formula	case	functional	minimum Si–O bond length [angstrom]	longest Si–O bond [angstrom]
α-cristobalite SiO2(101) with 4.9 OCH3 per nm²	surface Si atom (bonded to 4 O; 2.3 Å below the surface's top heavy atom; one of 4 alike)	r2SCAN+rVV10	1.61	1.62